First-principles data

crystal  system  method  remark  result
H-covered Si(001)-2×1  reaction H* + H* → H2(g) (recombinative desorption) at the two atoms of one dimer (Si-H and Si-H), 2.36 nm² cell  transition-state theory on rev-vdW-DF2//r²SCAN+rVV10  r2SCAN+rVV10 missed its lab check on barriers  common logarithm of the reaction rate constant over the barrier (s⁻¹) at T = 400 °C -5.0; common logarithm of the reaction rate constant over the barrier (s⁻¹) at T = 600 °C -0.7; common logarithm of the reaction rate constant over the barrier (s⁻¹) at T = 800 °C 1.9; common logarithm of the reaction rate constant over the barrier (s⁻¹) at T = 1000 °C 3.7
the aqueous equilibrium [WO2(OH)2(H2O)2] + Cl⁻ + H⁺ ⇌ [WO2Cl(OH)(H2O)2] + H2O  -  r²SCAN-D4/SMD//B3LYP-D4 with 12 explicit outer waters  not checked against measurements, and ωB97M-V/SMD's mean absolute error on binding constants is 1.8 log units  common logarithm of the reaction equilibrium constant at 25 °C -4.2
SiO2 on Si0.5Ge0.5(001) with the in-plane lattice parameter of the Si0.5Ge0.5 fixed to that of Si  Si dangling bond (backed by two Si and one Ge, a centre of the Pb family) near the interface, 0.9 Å into the Si0.5Ge0.5 from interface 1, total charge +1, reaction: Si-H + H on an anion → bare Si + H2  r²SCAN + transition-state theory with a kT/h prefactor  one path at one site in one model; a lower spin state wasn't relaxed; the same calculation in HSE06 missed its lab check  base-10 logarithm of the reverse rate constant (s⁻¹) including zero-point energy at 125 °C 7.3; base-10 logarithm of the reverse rate constant (s⁻¹) including zero-point energy at 400 °C 9.8
a single Cu adatom at an A step (with a square microfacet) of Ni(111)  -  r²SCAN+rVV10  this method missed its lab check on metal adatoms  step-foot adsorption energy, E_ads = E(slab+atom) − E(slab) − E(atom) -4.090 eV